At the Boltzmann equation in PET-MAD, on a structure that the potential relaxed and DFT didn't level, ZnAlON (space group #156) (temperature: 300, grain: 20) shows a mean lattice thermal conductivity in grains of 20 nm at 300 K by the Boltzmann equation in a learned potential of 10.59 W/(m K).
At the DFT-HSE06 level, Ba5Co2N4 (space group #130) shows a theoretical least direct gap of 0.95 eV.